Task: estimate the r²SCAN+SOC result for the (112̄0) surface plane of Zr₂TaC₂N [P3m1, #156] (d_slab = 6.5 Å).
Answer: specific surface energy 3.1 J/m^2

Task: estimate the GGA-PBEsol result for a neutral Se vacancy in a sheet of HgSe (32-atom cell, Hg-rich).
Answer: energy of formation 0.7 eV

Q: What does HSE give for the (1 1 0) surface plane of NaBaHgBi [F4̄3m, #216] (d_slab = 5.7 Å)?
A: The ionization potential (IP) is 3.4 eV.

Q: What does r²SCAN give for Ga₅NP₄ [Imm2, #44]?
A: The harmonic mean of the directional hole effective masses is 0.340 mₑ.

Task: estimate the PBEsol+DMFT result for Co substituting for Ni (site 4 of 5) in WNi12Zn3 [P4/mmm] (8.33% Co).
Answer: maximum long-time d-shell magnetic moment in the paramagnetic phase 0.302 μB and largest equal-time local magnetic moment of any d shell 1.465 μB

Task: estimate the HSE result for the (112̄0) surface plane of SrPbSe₂ [R3̄m, #166] (d_slab = 6.5 Å).
Answer: theoretical lowest direct band-gap energy E_dir 0.971 eV

Task: estimate the GGA-PBEsol result for LiAgMn₂Zr₂S₈ [Imm2, #44] (remark: not the ground state).
Answer: magnetic moment 0.5 μB/atom

Q: What does HSEsol give for V₂W₃N₅ [Cm, #8]?
A: The mean density of states in a window of roughly ±0.4 eV centred on E_F is 0.416 states/eV per atom.

Task: estimate the r²SCAN+rVV10 result for a neutral Ti-on-Co antisite in Ti2CrCo [P4/mmm] (32-atom cell, from the pure elements).
Answer: energy of formation 1.3 eV

Q: What does r²SCAN+D4 give for a neutral hydrogen interstitial (Hᵢ) in MgCd₃Zn₂O₆ [Cm, #8] (relative to the pure elements, supercell of 24 atoms)?
A: The energy of formation is 0.3 eV.

Q: What does PET-OMat-S (machine-learned potential) give for Ga2Al2PAs3 [Pmm2]?
A: The elastic Debye temperature θ_D is 369.9 K.

Q: What does HSE give for the (0 0 1) surface plane of HfAs [Cmcm, #63] (d_slab = 4.4 Å)?
A: The ionization potential (IP) is 4.3 eV.

Q: What does rVV10 give for a neutral native polonium interstitial (Poᵢ) in Pb₂Bi₂S₃Po₂ [P3̄m1, #164] (supercell of 36 atoms) (remark: doubtful)?
A: The total spin magnetic moment of the cell is 0.444 μB and the largest single-site spin moment (m_max) is 0.129 μB.

Q: What does GGA-PBEsol give for the (1 0 0) surface plane of FeCoPd₂ [I4/mmm, #139] (d_slab = 5.6 Å)?
A: The average nearest-neighbor distance is 2.568 Å, the distance between the top and bottom atomic planes of the slab is 3.791 Å and the shortest interatomic distance is 2.525 Å.

Q: What does HSE give for WMo2STe4Se [Cm]?
A: The theoretical E_gap is 1.3 eV.

Task: estimate the HSE result for the (0 0 1) surface plane of FeAs₄ [C2/m, #12] (d_slab = 4.6 Å) (remark: doubtful: it includes the strain energy of another functional's geometry).
Answer: specific surface energy 1.0 J/m^2

Q: What does HSE give for a neutral Au-on-Pt antisite (site 3 of 3) in La4Pt3Au [Pmm2] (32-atom cell)?
A: The mean density of states in a window of roughly ±0.4 eV centred on E_F is 0.655 states/eV per atom.

Task: estimate the GGA-PBEsol result for a neutral hydrogen interstitial (Hᵢ) in Ti₂VO₆ [P4₂/mnm, #136] (supercell of 36 atoms).
Answer: total spin magnetic moment of the cell 5 μB and largest single-site spin moment (m_max) 0.839 μB

Task: estimate the r²SCAN result for a neutral germanium-site vacancy (V(Ge)) (site 2 of 3) in Sn₃Ge₃Si₈ [R3m, #160] (supercell of 42 atoms).
Answer: theoretical occupied-unoccupied gap 0.000 eV

Q: What does PET-OMat-S (machine-learned potential) give for Fe₂Ge [P6̄2m, #189]?
A: The Voigt–Reuss–Hill shear modulus is 27.39 GPa, the Hill Young's modulus E_H is 76.37 GPa, the C11 is 185.7 GPa, the C12 is 157.7 GPa, the C13 is 97.04 GPa and the C33 is 111.6 GPa.

Q: What does LDA give for a two-dimensional (2D) nanosheet of vanadium oxytrifluoride (VOF₃) [Cmc2₁, #36] (1-layer)?
A: The ionization potential (IP) is 10.2 eV.

Q: What does GGA-PBEsol give for the (100) surface of CuAl2AsSe2 [I-4m2] (5.9 Å film)?
A: The specific surface energy is 0.7 J/m^2.

Task: estimate the GGA-PBEsol result for a neutral fluorine-site vacancy (V(F)) in lithium hexafluorohafnate (Li₂HfF₆) [P3̄1m, #162] (supercell of 27 atoms).
Answer: total spin magnetic moment of the cell 1 μB and largest single-site spin moment (m_max) 0.095 μB

Q: What does GGA-PBEsol give for a neutral Sb vacancy in a sheet of SbAsO3 (30-atom cell)?
A: The total spin magnetic moment of the cell is 1 μB and the largest single-site spin moment (m_max) is 0.223 μB.

Task: estimate the GGA-PBEsol result for a (100) slab of TiPt₅ (thickness t ≈ 10 Å).
Answer: WF 5.2 eV

Task: estimate the r²SCAN result for substitutional indium on the silver site (In(Ag)) in SrMg₉Ag₂ [P6/mmm, #191] (1-in-12 replacement) (remark: doubtful).
Answer: ΔE_sub -0.1 eV

Q: What does PBEsol+D3 give for LaPbO2Cl [P21/m]?
A: The ΔE_f is -2.5 eV/atom.

Task: estimate the r²SCAN result for the (1 1 1) surface plane of Ba₂Sr₆Au [Fm3̄m, #225] (d_slab = 7.0 Å) (remark: doubtful).
Answer: mean density of states in a window of roughly ±0.2 eV centred on E_F 1.077 states/eV per atom

Q: What does GGA-PBEsol give for substitutional ruthenium on the yttrium site (Ru(Y)) in A-type yttrium oxide (1-in-12 replacement)?
A: The total spin magnetic moment of the cell is 1 μB and the largest single-site spin moment (m_max) is 0.585 μB.

Q: What does r²SCAN give for the (1 0 0) surface plane of ScMo₅ [C2/m, #12] (d_slab = 4.8 Å)?
A: The WF is 4.0 eV.

Q: What does PBEsol+DMFT give for Y₂Co₂Ga [P4/mbm, #127]?
A: The maximum long-time d-shell magnetic moment in the paramagnetic phase is 0.281 μB, the largest equal-time local magnetic moment of any d shell is 1.439 μB and the mass enhancement factor is 1.446.

Task: estimate the HSE06+D3 result for a two-dimensional (2D) nanosheet of ZrSe₂Cl₂ [C2/m, #12] (1-layer).
Answer: theoretical E_gap 2.4 eV